DFT results

According to rev-vdW-DF2//r2SCAN+rVV10, the reaction RuCpEt(CO)2 → Ru(C5H5)Et(CO)* + CO (RuCpEt(CO)2 = dicarbonyl(cyclopentadienyl)(ethyl)ruthenium) at a full inhibitor layer of (dimethylamino)trimethylsilane (bound by SiMe3(NMe2) + H* → SiC3H9* + C2H7N; 0.7 per nm²) on methylated amorphous SiO2 (a model of SiOCH), with 2.8 Si-CH3 and 1.4 OH per nm² (1.45 nm² cell) (remark: not checked against measurements; an unconfirmed saddle; one patch of a glass that a learned potential made; the slab may have a lower form) has a transition-state energy referenced to the reactants at infinite separation of 1.84 eV, an activation barrier from the adsorbed state of 2.40 eV and a shift of the transition-state energy by the inhibitor, inhibited less uninhibited surface, each at its best site of 0.45 eV.